First-principles data

Formula & Symmetry & System & Functional & Remark & Result \\
\hline
beta-Si3N4 & P63/m & Ge on Si's site next to interstitial H, charge -1 & r²SCAN & such values missed their lab check & mean initial-state N 1s binding energy shift of 2 atoms at 3.3 Å from the defect centre, relative to the pristine crystal -0.43 eV; initial-state Si 2p BE shift vs. pristine bulk (one atom, 3.3 Å from defect center) -0.67 eV \\
GaN & - & Be dopant on a Ga site (BeGa), defect charge of -1 & r²SCAN & such values missed their lab check & mean initial-state N 1s binding energy shift of 4 atoms at 1.8 Å from the defect centre, relative to the pristine crystal -0.85 eV; initial-state N 1s BE shift vs. pristine bulk (one atom, 3.3 Å from defect center) -0.50 eV \\